TiN (100), bare, reaction Hf(MeCp)2Me2 → C14H19Hf* + H* (by C-H scission, with the H going to the surface's N; Hf(MeCp)2Me2 = dimethylbis(methylcyclopentadienyl)hafnium), 1.78 nm² cell
functional: rev-vdW-DF2//r2SCAN+rVV10
remark: not checked against measurements
ΔE_rxn (separated reactants → adsorbed products): 0.05 eV

a-Si3N4 surface at coverages of 4.3 nm⁻² for F and 4.3 nm⁻² for NH, reaction F* + Hf(NEtMe)4 → NEtMe* + HfF(NEtMe)3 (Hf(NEtMe)4 = tetrakis(ethylmethylamido)hafnium), 1.16 nm² cell
functional: HSE06-D3(BJ)//r2SCAN+rVV10
remark: not checked against measurements; its edge-sharing tetrahedra may be unusually reactive; one patch of a glass that a learned potential made; the slab has a lower form
ΔE_rxn (separated reactants → adsorbed products): -1.68 eV
reaction energy from the separated reactants to the separated products: -0.56 eV
byproduct desorption energy, E_des: 1.12 eV

a-SiO2 with an OH site density of 4.1 sites/nm², reaction C8H11O2Si* + H2O → C8H12O3Si + H* at a full inhibitor layer of trimethoxy(phenyl)silane (bound by SiPh(OMe)3 + H* → SiC8H11O2* + CH4O; 2.1 per nm²), 1.45 nm² cell
functional: rev-vdW-DF2//r2SCAN+rVV10
remark: r2SCAN+rVV10 missed its lab check on layers' densities and losses; one patch of a glass that a learned potential made; the slab has a lower form
ΔE_rxn (separated reactants → adsorbed products): -0.10 eV
reaction energy from the separated reactants to the separated products: 0.72 eV
byproduct desorption energy, E_des: 0.82 eV

clean Cu(111), reaction RuO4 → RuO4* (between the inhibitors) at a full inhibitor layer of butyltrihydroxysilane (bound by Si(nBu)(OH)3 → SiC4H11O3* + ½ H2; 5.4 per nm²), less one molecule per cell,, 1.48 nm² cell
functional: r2SCAN+rVV10
remark: not checked against measurements; the inhibitors move aside, over an unknown barrier; the reference layer relaxed to a lower form
ΔE_rxn (separated reactants → adsorbed products): -2.28 eV

bare cubic TaN(100), distorted, reaction MoO2(acac)2 → C10H13MoO6* + H* (by C-H scission, with the H going to the surface's N; MoO2(acac)2 = bis(acetylacetonato)dioxomolybdenum), 1.54 nm² cell
functional: r2SCAN+rVV10
remark: not checked against measurements; a structure isn't fully relaxed; other bonds change too; the ideal slab's distortion is peculiar to this cell
ΔE_rxn (separated reactants → adsorbed products): -7.98 eV

amorphous TiO2 with 4.1 OH per nm², carrying the product of O-H* + RuCp2 → O-Ru(C5H5)* + CpH, reaction Ru(C5H5)* + H2 → RuH(C5H5)* + H* (with that H on an atom that held the fragment), 1.46 nm² cell
functional: rev-vdW-DF2//r2SCAN+rVV10
remark: not checked against measurements; one patch of a glass that a learned potential made; the path runs on past a lower product
ΔE_rxn (separated reactants → adsorbed products): 0.22 eV

clean W(110), reaction WOCl4 → WOCl3* + Cl* at a full inhibitor layer of aniline (bound by aniline → C6H6N* + ½ H2; 2.7 per nm²), 1.48 nm² cell
functional: optB88-vdW//r2SCAN+rVV10
remark: not checked against measurements
ΔE_rxn (separated reactants → adsorbed products): -1.84 eV

clean Ru(0001), reaction C7H18NSi* + H2 → SiMe3(NEt2) + H* at a full inhibitor layer of (diethylamino)trimethylsilane (bound by SiMe3(NEt2) → SiC7H18N* + ½ H2; 1.9 per nm²), 1.57 nm² cell
functional: r2SCAN+rVV10
remark: this method missed its lab check on layers' densities and losses; other bonds change too
reaction energy from the separated reactants to the separated products: 0.58 eV
byproduct desorption energy, E_des: 1.02 eV

amorphous HfO2 at an OH density of 6.7 per nm² with adsorbed Ru(chd)(CO)2*, formed by loss of CO from Ru(chd)(CO)3, reaction Ru(chd)(CO)2* + H2 → RuH(CO)2(chd·H)* (and then RuC8H10O2 leaves to the gas), 1.19 nm² cell
functional: optB88-vdW//r2SCAN+rVV10
remark: not checked against measurements; one patch of a glass that a learned potential made
ΔE_rxn (separated reactants → adsorbed products): -0.23 eV
reaction energy from the separated reactants to the separated products: 0.93 eV
byproduct desorption energy, E_des: 1.16 eV

bare C54-phase TiSi2(001), reaction Ru(C6H6)(chd) → Ru(C6H6)* + chd* (Ru(C6H6)(chd) = (benzene)(1,3-cyclohexadiene)ruthenium), 1.57 nm² cell
functional: RPBE//r2SCAN+rVV10
remark: not checked against measurements; the slab has a lower form
ΔE_rxn (separated reactants → adsorbed products): -2.06 eV

a-WO3 surface (4.1 OH nm⁻²) representing the native oxide of tungsten, reaction C4H10O3P* + H2 → BuPO3H2 + H* at a full inhibitor layer of butylphosphonic acid (bound by BuPO3H2 + OH* → PC4H10O3* + H2O; 1.4 per nm²), 1.46 nm² cell
functional: optB88-vdW//r2SCAN+rVV10
remark: r2SCAN+rVV10 missed its lab check on layers' densities and losses; one patch of a glass that a learned potential made; other bonds change too
reaction energy from the separated reactants to the separated products: 2.65 eV
byproduct desorption energy, E_des: 1.29 eV

bare Mo(110), reaction WCl5 → WCl4* + Cl*, 1.12 nm² cell
functional: r2SCAN+rVV10
remark: not checked against measurements; a structure isn't fully relaxed
reaction energy from the separated reactants to the adsorbed products, with the surface annealed: -7.26 eV